crystal	symmetry	theory	bulk modulus [GPa]
LaYO2	R-3m	r2SCAN	99
MnPdTeO6	P-31c	r²SCAN+U	130
Al5Ge	Cmmm	r2SCAN	85
Ca8MgAu2	C2/m	r2SCAN	26
Y6ZnSi2	Immm	r2SCAN	60
Ir2Cd3H12	P1	r2SCAN	36
LaZrS3	Cmcm	r2SCAN	91
Ba2(H2PO3)2(C2O4)	C2/c	r²SCAN+rVV10	53
LaMnF7	P21/c	r²SCAN+U	43
A15 Mo3Al	Pm-3n	r2SCAN	236
TmRh2Si2	I4/mmm	r2SCAN	172
SrAg2GeSi	I4mm	r2SCAN	73
BaV4O8	C2/m	r²SCAN+U	79
NaC4N3	P-1	r2SCAN	19
Pd3Pt4Sb	I4/mmm	r2SCAN	210
AgCuAl2S4	I-42m	r2SCAN	81
Hf2Pt3Au3	R32	r2SCAN	200
C30H20Cu4N2O16	P-1	r²SCAN+rVV10	33
Sr3Ga2SnSi	Imm2	r2SCAN	43
BaB2Te2S6	P-1	r²SCAN+rVV10	20
K2Ba3Cu2Sb2S10	C2/m	r²SCAN+rVV10	35
PtGaSi	P4/nmm	r2SCAN	142
VCuGa	I4mm	r2SCAN	134
wurtz-stannite Ag2CdSiS4	-	r2SCAN	61